## RhB (P63/mmc)
r2SCAN meta-GGA results
V/N: 10.1 A^3/atom

## RbMg4Bi3 (P4/mmm)
HSE06 hybrid DFT results
remark: doubtful
electron band mass: 0.36 m₀

## orthorhombic FeB (iron monoboride) (Cmcm, orthorhombic), +6.75% [100]/[001] shear strain
GGA-PBEsol results
lowest zone-centre optic mode frequency (negative when imaginary): 218.2 cm-1

## tetragonal Al2Mn (P4/mmm, tetragonal), cell parameters taken from MnGa2
HSE06 hybrid DFT results
magnetic moment per atom: 1.05 μB/atom